DFT results

- amorphous InGaZnO4, O atom (bonded to 3 In and 2 Ga; 3.79 Å from the defect) at an O vacancy (charge 0; the missing O was bonded to 2 In, 1 Ga and 1 Zn; nearest metals In at 2.1 Å, Zn at 2.2 Å, In at 2.3 Å, Ga at 2.4 Å and Zn at 3.3 Å): r2SCAN meta-GGA (remark: not checked against measurements; a learned potential made the glass; with the core hole its sign may differ) initial-state oxygen 1s core-electron binding energy minus its mean value in the film without defects 0.62 eV, initial-state chemical shift of the O 1s XPS binding energy from the same atom's defect-free value 0.17 eV